First-principles data

Q: What does r²SCAN give for A15 Nb3Pt?
A: The highest phonon energy is 35 meV.

Q: What does r²SCAN give for La6CrGe2S14 in P1 (at 300 K)?
A: The lattice thermal conductivity is 1.5 W/(m K), the isotopically pure lattice thermal conductivity is 1.5 W/(m K), the lattice thermal conductivity in 100 nm grains is 1.0 W/(m K), the lattice thermal diffusivity is 0.92 mm²/s, the isochoric heat capacity is 1.60 MJ/(m³ K) and the heat capacity weighted anharmonic linewidth percent of frequency is 2.9.